First-principles data

According to PBEsol, Cd$_{3}$Zn$_{2}$MgO$_{6}$ (No. 5) has an energy of mixing from MgZn5O6 and MgCd5O6 in the C2 structure of 16.67 meV/atom.